DFT results

MgAl2GeP4 (Pmn21), (210) surface | DFT-r2SCAN | specific surface energy: 0.82 J/m^2
HgZn11Ga4S16Cl4 (P-4) | evGW0 | theoretical band gap Eg: 3.56 eV
InSnI3 (Pnma) | r2SCAN+rVV10 | magnetic moment per atom: 0.00 μB per atom
Rb2CoTe3O12 (P4332) | r2SCAN+U | energy cost of O2 loss: 0.92 eV per molecule | mass loss as O2 in the first decomposition step: 2.0 %